Simulation summary

At the level of a mean-field microkinetic model on optB88-vdW//rev-vdW-DF2 (worse than guessing on published processes), thermal Co(EtCp)2/H2O2 ALD of Co on Co(0001) (doses: 10 Pa for 2 s then 100 Pa for 10 s, with 5 s purges) (remark: this model missed its lab check; the model has no sink for the precursor's carbon, so any that stays limits growth; saturation is unsure, as dense layers rebuild the surface) shows a lowest deposition temperature within the ALD window, scanned from 50 to 400 °C of 300 °C.
At the level of a mean-field microkinetic model on RPBE//rev-vdW-DF2 (worse than guessing on published processes), thermal ALD of MoSi2 on Mo/Si-terminated tetragonal MoSi2(110) from MoF6, then Si2Cl6, then H2 (doses: 10 Pa for 2 s then 100 Pa for 10 s then 100 Pa for 10 s, with 5 s purges) (remark: this model missed its lab check; some by-products' volatility is assumed; saturation is unsure, as dense layers rebuild the surface) shows a lowest deposition temperature within the ALD window, scanned from 50 to 400 °C of 100 °C and a maximum deposition temperature within the ALD window, scanned from 50 to 400 °C of 125 °C.
At the level of a mean-field microkinetic model on RPBE//rev-vdW-DF2 (worse than guessing on published processes), thermal ALD of TiSi2 on Si/Ti-terminated C54-TiSi2(131) (axes a < b < c) from TiF4, then SiH3Cl (doses: 10 Pa for 2 s then 100 Pa for 10 s, with 5 s purges) (remark: this model missed its lab check; some by-products' volatility is assumed; saturation is unsure, as dense layers rebuild the surface) shows a lowest deposition temperature within the ALD window, scanned from 50 to 400 °C of 350 °C and a maximum deposition temperature within the ALD window, scanned from 50 to 400 °C of 400 °C.
At the level of a mean-field microkinetic model on r2SCAN+rVV10//rev-vdW-DF2 (worse than guessing on published processes), thermal ALD of Ni on Ni(111) from Ni(acac)2, then NH3, then H2 (doses: 10 Pa for 2 s then 100 Pa for 10 s then 100 Pa for 10 s, with 5 s purges, acac: acetylacetonate) (remark: this model missed its lab check; the model has no sink for the precursor's carbon, so any that stays limits growth) shows a lowest deposition temperature within the ALD window, scanned from 50 to 400 °C of 200 °C.